DFT results

IrSn4 in P3121
functional: PBEsol
average linear CTE at 300 K from full quasi-harmonic PBEsol calculations: 11.6 ppm/K
magnitude ratio of negative to positive mode contributions to the CTE at 300 K (PBEsol): 0.0 %

ReB₆ in P-6m2, No. 187
functional: PBEsol, fully quasi-harmonic
average linear CTE at 300 K from full quasi-harmonic PBEsol calculations: 4.7 ppm/K

LaRh in Pm-3m, No. 221
functional: PBEsol
average linear CTE at 300 K from full quasi-harmonic PBEsol calculations: 12.7 ppm/K
magnitude ratio of negative to positive mode contributions to the CTE at 300 K (PBEsol): 25 %

Sr2La2Sb3 in I213
functional: PBEsol
average linear CTE at 300 K from full quasi-harmonic PBEsol calculations: 14.4 ppm/K
magnitude ratio of negative to positive mode contributions to the CTE at 300 K (PBEsol): 0.0 %

LaNi₅P₃ in Cmcm, No. 63
functional: PBEsol
average linear CTE at 300 K from full quasi-harmonic PBEsol calculations: 11.1 ppm/K
magnitude ratio of negative to positive mode contributions to the CTE at 300 K (PBEsol): 0.0 %

Ga₃Si₅P₂ in R-3m, No. 166
functional: PBEsol
average linear CTE at 300 K from full quasi-harmonic PBEsol calculations: 2.2 ppm/K
magnitude ratio of negative to positive mode contributions to the CTE at 300 K (PBEsol): 60 %

HoZn₃ in Pnma, No. 62
functional: PBEsol
average linear CTE at 300 K from full quasi-harmonic PBEsol calculations: 17.3 ppm/K
absolute ratio of negative- to positive-Grüneisen mode contributions to thermal expansion at 300 K (PBEsol): 0.0 %

YbAgAs in P-62m, No. 189
functional: PBEsol, fully quasi-harmonic
average linear CTE at 300 K from full quasi-harmonic PBEsol calculations: 19.4 ppm/K